crystal	space group	system	theory	lowest E_f(As_S + S_As) [eV]
Y₂AsS	R-3m, rhombohedral	elements: As and S	r²SCAN	0.01